Calculated properties

Q: What does HSE06 on r2SCAN geometries give for a Ga atom (with a share of the trapped electrons; neighbours O at 1.82, 1.96 and 2.01 Å; nearest metal In at 2.64 Å; 1.63 Å from the defect) at an O vacancy (charge 0; the missing O was bonded to 2 In and 1 Ga; nearest metals Ga at 1.6 Å, In at 1.7 Å, In at 2.7 Å, In at 2.9 Å and Ga at 3.4 Å) in indium gallium oxide (amorphous, 1 In per 2 Ga) (remark: such values missed their lab check; a learned potential made the glass)?
A: The nuclear quadrupole coupling constant C_Q of ⁷¹Ga is -30.2 MHz and the EFG tensor asymmetry is 0.63.

Task: estimate the DD-PBE0 on HSE06 geometries result for vanadium (V, which isn't a vacancy) on Ti's site in anatase TiO2 in I41/amd (charge +2, spin 1/2, about C1 symmetry, nucleus: O with 3 Ti at 1.91 to 2.00 Å, 2.72 Å from the atom with the most spin, mean of 2 alike) (remark: a lower, rearranged state exists; the sign means little, as η is near 1).
Answer: ¹⁷O NQCC -1.06 MHz

Q: What does LAK on r2SCAN geometries give for an O atom (bonded to 1 In, 1 Ga and 1 Zn; 3.28 Å from the defect) at an O vacancy (charge +2; the missing O was bonded to 2 Ga and 2 Zn; nearest metals Ga at 1.7 Å, Zn at 2.1 Å, Ga at 2.5 Å, Zn at 2.7 Å and Ga at 3.1 Å) in reduced-density amorphous InGaZnO4 (ρ = 4.75 g cm⁻³) (remark: such values missed their lab check; a learned potential made the glass; includes a lasting rearrangement of the glass)?
A: The C_Q(¹⁷O) is 4.34 MHz.

Q: What does rev-vdW-DF2 give for Al(C2H5)2(EtCp) adsorbed on Al-terminated Ni2Al3(10-11) (remark: this method missed its lab check; an adsorbate's ring lies on the surface, and has nearly left its metal)?
A: The energy of adsorption (negative = exothermic) is -2.12 eV and the formation energy referenced to solid Al and gas-phase CH4 and H2 is 7.60 eV.

Task: estimate the PBEsol result for the band of the symmetric Ge-H stretch of GeH3 bonded to Si (one mode per cell) at the reacting site after the step Ge2H6(g) → GeH3* + GeH3* (at the two atoms of one dimer (bare Si and bare Sn)) on Si(001)-2×1 with all other surface sites capped by H (2.4 nm² cell) (remark: the product may have lower forms).
Answer: harmonic vibrational wavenumber ν̃ 2058 cm-1

Q: What does HSE06 give for a nearest-neighbor Sn_Hf–Ta_Hf pair in monoclinic HfO2 in P21/c, monoclinic (net spin 1 μB at charge 0 and 0 μB at charge -1) (remark: one charge is never the lowest (negative U); the host also self-traps holes; such energies were too low in their lab check)?
A: The E_em for hole capture at q = -1 (vertical, if radiative) is 2.92 eV and the vertical valence-band-to-defect transition energy, initial charge 0 is 5.09 eV.

Q: What does rev-vdW-DF2 with spin-orbit coupling give for a bilayer of GaSe-type GaInS2 (S-Ga-In-S from the bottom) on ZrS2 in AbC AccA stacking (sites lettered from the bottom, anions in capitals, strained to a common lattice) (remark: not checked against measurements)?
A: The computed band gap is 0.88 eV.

Q: What does rev-vdW-DF2 on r2SCAN+rVV10 geometries give for one H atom on free-standing graphene with a six-atom hole (one ring) whose 6 rim atoms each carry one H (remark: barely checked against measurements)?
A: The binding energy at the most stable site (relative to the free atom, positive if bound) is 2.04 eV, the E(adsorbed) − E(sheet) − ½E(H2), deepest site is 0.38 eV and the energy of the deepest site relative to adsorption on the pristine sheet is -1.09 eV.

Task: estimate the r2SCAN + Landauer transport result for a NiAl bicrystal (CsCl structure type) with Al atoms replaced by W at its Σ9 (221)[1-10] symmetric tilt boundary (1.35 solute atoms per nm²) (remark: this method missed its lab check on pure metals' clean boundaries; a lower structure may exist; may not be converged).
Answer: ΔRA relative to the clean boundary 0.1 fΩ m², ASR (area-specific resistance) 1.21 fΩ m², R̄ 56.3 % and G/A (Landauer) 0.4635 ×10¹⁵ S/m²

Task: estimate the LC-ωPBE-D3(BJ)/SMD//B3LYP-D4 result for aqueous In-As scission with HF as the etching species (In(OH)2(H2O)-AsH2 cluster for InAs) (6 further explicit waters, etchant at 1 mol/L, a path on which the metal first binds the new group) (remark: this method missed its lab check; includes the metal's uptake of water; the metal may hold too few waters).
Answer: relative free energy of the product complex (PC) at 25 °C, with the sum of the isolated reactants set to zero -8.1 kJ mol⁻¹

Q: What does ωB97M-V/SMD//B3LYP-D4 give for the intermediate in the aqueous oxidation of the Si-Si bond of SiF2-Si on an edge of a ten-atom cage cut from silicon and capped with H, as on a (100) face (a cluster model of silicon) by H2O2 with HF (3 further explicit waters, etchant at 1 mol/L, its parts already together, multistep oxidation; at this point: adduct)?
A: The Wiberg bond index (WBI) for the Si-Si bond to the departing group is 0.88, the net atomic charge of the silicon centre from intrinsic atomic orbitals is 1.17 e, the IAO charge on the leaving Si is -0.04 e and the WBI(Si–O, new bond) is 0.47.

Q: What does HSE06 on r2SCAN geometries give for an O atom (bonded to 3 In and 1 Ga; 3.03 Å from the defect) at interstitial H (charge -1; as a hydroxyl; nearest metals In at 2.5 Å, Ga at 2.6 Å, In at 2.6 Å, In at 2.7 Å and In at 3.3 Å) in indium gallium oxide (amorphous, 2 In per 1 Ga) (remark: such values missed their lab check; a learned potential made the glass; metals trap two of the electrons, and in HSE06 such forms are almost never as stable as charge +1)?
A: The C_Q(¹⁷O) is 3.25 MHz.